Calculated properties

Q: What does PBEsol give for Ta2O5 (No. 55)?
A: The energy relative to the C2/c structure is 102.1 meV/atom.

Task: estimate the r2SCAN result for paraelectric LiNbO3 (No. 167).
Answer: energy relative to the C2/c structure -23.88 meV/atom

Q: What does non-SCC DFTB (tight binding) give for SiO2 (P6222)?
A: The energy relative to the C2/c structure is -3.31 meV/atom.

Q: What does RPBE give for post-perovskite MgGeO3 (No. 63) (remark: doubtful: it includes the strain energy of another functional's geometry)?
A: The energy relative to the C2/c structure is 151.6 meV/atom.

Q: What does MACE-MPA-0 (machine-learned potential) give for cubic fluorite SnO2?
A: The energy relative to the C2/c structure is -50.99 meV/atom.

Task: estimate the PET-OMat-S (machine-learned potential) result for TiVO4 (No. 31).
Answer: energy relative to the C2/c structure -10.20 meV/atom

Task: estimate the r²SCAN+rVV10 result for YMn2O4 (No. 88) (remark: not the ground state; doubtful: it includes the strain energy of another functional's geometry).
Answer: energy relative to the C2/c structure -97.62 meV/atom

Q: What does MACE-MPA-0+D3(BJ) (machine-learned potential) give for R-Nb2O5?
A: The energy relative to the C2/c structure is 6.99 meV/atom.

Q: What does revPBE give for ferroelectric LiTaO3 (relaxed from the Cc phase)?
A: The energy relative to the C2/c structure is -20.87 meV/atom.